{"formula": "wurtzite aluminum nitride", "case": "Be dopant on an Al site neighboring an Y dopant on an Al site, charge -1", "xc": "r²SCAN", "remark": "such values missed their lab check", "N 1s binding energy shift relative to defect-free bulk in the initial-state approximation (single atom 1.3 Å from the defect centre) [eV]": -1.42, "N 1s binding energy shift relative to defect-free bulk in the initial-state approximation (single atom 1.9 Å from the defect centre) [eV]": -0.46, "mean initial-state N 1s binding energy shift of 2 atoms at 2.8 Å from the defect centre, relative to the pristine crystal [eV]": -0.99, "mean initial-state N 1s binding energy shift of 2 atoms at 2.9 Å from the defect centre, relative to the pristine crystal [eV]": -0.90, "N 1s binding energy shift relative to defect-free bulk in the initial-state approximation (single atom 3.5 Å from the defect centre) [eV]": -0.66}